## Ni2HfSb (P63/mmc), (10-12) surface
PET-MAD, on structures that it relaxed and DFT didn't results
remark: on (10−12), next to Hf and Ni
activation energy for H<sub>2</sub>* dissociation (ML potential energies and geometries): 0.10 eV
energy of the H<sub>2</sub> dissociation transition state, optimised and evaluated with a machine-learned interatomic potential: -0.29 eV
H<sub>2</sub> dissociation final-state energy E<sub>FS</sub> (adjacent fragments, ML potential energies and geometries): -0.92 eV